ordered W0.75Mo0.25S2 (space group Pm) by rev-vdW-DF2 (remark: doubtful) -> electron effective mass 0.60 mₑ
Mn2PtNi9 (space group Cmmm) by optB86b-vdW -> density of states N(E) averaged over approximately E_F ± 0.4 eV 1.353 states/eV per atom, spin polarisation in the vicinity of the Fermi level -11.56 %, maximum site-projected spin moment 3.123 μB
NaRhS2 (10-10) (space group P-3m1), 9.3 Å thick film by rev-vdW-DF2 (remark: doubtful: it includes the strain energy of another functional's geometry) -> surface energy 0.9 J m⁻²
Hf3PtCu2Zn3 (space group P31m), neutral Cu-on-Hf antisite, cell size N_atoms = 27 by r2SCAN meta-GGA -> density of states N(E) averaged over approximately E_F ± 0.4 eV 0.603 states/eV per atom